Formula, Space group, System, Theory, Remark, Result
WNb₃C₂, "Cm, no. 8", -, DFT (r2SCAN), -, density of states within about 0.2 eV of the Fermi level 0.383 states/eV per atom
Mo₆W, "Fmmm, no. 69", +1.5% biaxial strain in the (001) plane, r2SCAN+rVV10, -, "density of states within about 0.2 eV of the Fermi level 0.516 states/eV per atom; energy relative to the unstrained cell 9.923 meV/atom; mean in-plane stress, positive in tension 6.670 GPa"
VTaO₅, "Cmcm, no. 63", on the lattice of TaNbO5, hybrid DFT (HSE06), -, calculated smallest direct gap 1.195 eV
Sn₂Cu₃Ag₃, "Pm, no. 6", +3% shear strain between [010] and [100], PW91, -, calculated band gap 0.00 eV
TaSi₂C₂Sn, "P3m1, no. 156", -, PET-OMat-S (machine-learned potential), -, lowest optical phonon at the zone centre (negative if imaginary) 67.49 cm⁻¹
Co₂Sr₂O₅, "P4/mmm, no. 123", spins alternating (100) planes, DFT-PBE, -, density 5.416 g/cm³; mean distance to the nearest neighbour 2.016 Å
HfTi2N3, I4/mmm, -, DFT (r2SCAN), -, density of states within about 0.2 eV of the Fermi level 0.362 states/eV per atom
Sr₂SbNbTe₆, "P3̄m1, no. 164", -, DFT-PBEsol, -, volume 33.8 Å³ per atom
TiWO₄, "Pmn2₁, no. 31", at 2 GPa, DFT (r2SCAN), -, density of states within about 0.4 eV of the Fermi level 0.403 states/eV per atom
SnTiBa₂O₆, "P4/mmm, no. 123", on the lattice of Pb2TiSnO6, DFT-PBEsol, without LO-TO splitting, highest zone-center phonon 752 cm⁻¹
strontium acetylide, "C2/c, no. 15", on the lattice of CaC2, DFT-PBEsol, -, lowest optical phonon at the zone centre (negative if imaginary) 77.64 cm⁻¹
ZrCl4, P2/c, -, PBE+D3(BJ), without LO-TO splitting, highest zone-center phonon 396 cm⁻¹
perovskite potassium tantalum oxide, -, -3% uniaxial strain along [111], DFT-PBE, -, "energy relative to the unstrained cell 9.691 meV/atom; uniaxial stress, positive in tension -7.745 GPa"
SiPBr, Ima2, "+3% uniaxial strain along [001], other dimensions held", HSE06@PBE, -, calculated smallest direct gap 2.002 eV
MnSnO3, R3c, -, DFT-PBEsol, not the ground state, largest spin moment on one atom 4.405 μB
Fe₃CrGe₈, "C222, no. 21", -, SevenNet-0 (machine-learned potential), doubtful: it relaxed to a cell whose proportions differ from the given one's by over 8%, volume 14.8 Å³ per atom